Computed values

Task: estimate the DFT-PBE result for Cd7Sn in P4/mmm.
Answer: formation energy from the elements 0.0 eV per atom

Task: estimate the DFT-PBE result for In2SbAs in P-4m2.
Answer: formation energy from the elements -0.2 eV per atom